{"compound": "alpha-cristobalite SiO₂ (101) surface, single silanol coverage 4.9 /nm²", "system": "reaction O-H* + FeCp2 → O-Fe(C5H5)* + CpH (first ligand exchange), cell cross-section 1.63 nm² parallel to the surface", "method": "ωB97M-V//r²SCAN+rVV10", "remark": "not checked against measurements", "adsorption energy prior to reaction, negative for binding [eV]": -0.77, "ΔE_rxn from the separated reactants to the separated products [eV]": 0.61, "reaction energy ΔE, separated reactants → separated products, at the most favorable site found [eV]": 0.48}